First-principles data

crystal & case & theory & remark & result \\
\hline
amorphous In-Ga-Zn oxide (In:Ga:Zn = 3:1:1) & In atom (bonded to 5 O at 2.07 to 2.23 Å), defect-free, quenched sample 6 & LAK on r2SCAN geometries & such values missed their lab check, which had only other elements; a learned potential made the glass & quadrupole coupling C_Q of ¹¹⁵In -160 MHz \\
In$_2$O$_3$ (amorphous) & In atom (bonded to 6 O at 2.07 to 2.34 Å), melt-quench model no. 6, without defects & LAK on r2SCAN geometries & such values missed their lab check, which had only other elements; a learned potential made the glass & quadrupole coupling C_Q of ¹¹⁵In 182 MHz \\
a-In-Ga-O (cation ratio In:Ga = 1:2) & In atom (bonded to 5 O; to 6 O without the defect; 3.90 Å from the defect) at interstitial H (charge -1; as H on metal; nearest metals Ga at 1.5 Å, Ga at 2.8 Å, Ga at 3.0 Å, Ga at 3.3 Å and In at 3.4 Å) & LAK on r2SCAN geometries & such values missed their lab check, which had only other elements; a learned potential made the glass; usually not the lowest form at this charge & quadrupole coupling C_Q of ¹¹⁵In 296 MHz \\
amorphous oxide with a metal composition of In:Ga:Zn = 2:1:2 & In atom (bonded to 5 O at 2.11 to 2.26 Å), melt-quench model no. 5, without defects & r2SCAN with semicore states & such values missed their lab check, which had only other elements; a learned potential made the glass & quadrupole coupling C_Q of ¹¹⁵In 268 MHz \\
a-In-Zn-O (cation ratio In:Zn = 2:1) & In atom (bonded to 5 O; 3.64 Å from the defect) at interstitial H (charge -1; as a hydroxyl; nearest metals In at 2.4 Å, In at 2.5 Å, Zn at 2.6 Å, In at 2.7 Å and In at 2.8 Å) & LAK on r2SCAN geometries & such values missed their lab check, which had only other elements; a learned potential made the glass; it may ionize in a larger cell; metals trap two of the electrons, and in HSE06 such forms are almost never as stable as charge +1; includes a lasting rearrangement of the glass; the sign means little, as η is near 1 & quadrupole coupling C_Q of ¹¹⁵In 110 MHz \\
a-In-Ga-O (cation ratio In:Ga = 3:1) & In atom (with a share of the trapped electrons; neighbours O at 2.15, 2.19, 2.23, 2.25 and 2.51 Å; nearest metal Ga at 2.87 Å; 5.15 Å from the defect) at interstitial H (charge -1; as a hydroxyl; nearest metals In at 2.4 Å, In at 2.6 Å, In at 2.8 Å, In at 2.8 Å and In at 3.5 Å) & LAK on r2SCAN geometries & such values missed their lab check, which had only other elements; a learned potential made the glass; it may ionize in a larger cell; metals trap two of the electrons, and in HSE06 such forms are almost never as stable as charge +1; includes a lasting rearrangement of the glass & quadrupole coupling C_Q of ¹¹⁵In -229 MHz; field-gradient asymmetry η 0.77 \\
amorphous InGaZnO4 of low density (5.53 g/cm³) & In atom (bonded to 6 O; 3.98 Å from the defect) at an O vacancy with one H 2.5 Å away (charge -1; as H on metal; the missing O was bonded to 4 In; the metals nearest to the vacant site are In at 1.9 Å, In at 2.0 Å, In at 2.5 Å, In at 2.7 Å and Ga at 3.6 Å) & HSE06 on r2SCAN geometries & such values missed their lab check, which had only other elements; a learned potential made the glass; metals trap two of the electrons, and in HSE06 such forms are almost never as stable as charge +1; includes a lasting rearrangement of the glass & quadrupole coupling C_Q of ¹¹⁵In 187 MHz \\
amorphous oxide with a metal composition of In:Ga:Zn = 3:2:1 & In atom (bonded to 5 O and 1 H; to 5 O without the defect; 2.17 Å from the defect) at interstitial H (charge -1; as H on metal; nearest metals In at 1.9 Å, In at 2.2 Å, In at 2.7 Å, In at 2.8 Å and Ga at 2.9 Å) & LAK on r2SCAN geometries & such values missed their lab check, which had only other elements; a learned potential made the glass; usually not the lowest form at this charge & quadrupole coupling C_Q of ¹¹⁵In -189 MHz \\
a-In-Zn-O (cation ratio In:Zn = 1:2) & In atom (bonded to 5 O; 3.93 Å from the defect) at an O vacancy (charge 0; the missing O was bonded to 2 In and 2 Zn; nearest metals In at 1.5 Å, Zn at 1.9 Å, Zn at 2.4 Å, In at 2.5 Å and Zn at 2.9 Å) & LAK on r2SCAN geometries & such values missed their lab check, which had only other elements; a learned potential made the glass; includes a lasting rearrangement of the glass & quadrupole coupling C_Q of ¹¹⁵In 102 MHz \\
a-In-Zn-O (cation ratio In:Zn = 5:1) & In atom (bonded to 5 O at 2.05 to 2.47 Å), melt-quench model no. 7, without defects & LAK on r2SCAN geometries & such values missed their lab check, which had only other elements; a learned potential made the glass & quadrupole coupling C_Q of ¹¹⁵In 255 MHz \\
amorphous In-Ga-Zn oxide (In:Ga:Zn = 2:3:1) & In atom (bonded to 6 O at 2.05 to 2.37 Å), defect-free, quenched sample 6 & LAK on r2SCAN geometries & such values missed their lab check, which had only other elements; a learned potential made the glass & quadrupole coupling C_Q of ¹¹⁵In -294 MHz \\
amorphous oxide with a metal composition of In:Ga:Zn = 4:1:1 & In atom (bonded to 6 O; 3.89 Å from the defect) at an O vacancy (charge +2; the missing O was bonded to 3 In and 1 Ga; nearest metals Ga at 2.3 Å, In at 2.6 Å, In at 2.6 Å, In at 2.6 Å and Zn at 2.7 Å) & r2SCAN & such values missed their lab check, which had only other elements; a learned potential made the glass & quadrupole coupling C_Q of ¹¹⁵In -264 MHz; field-gradient asymmetry η 0.87 \\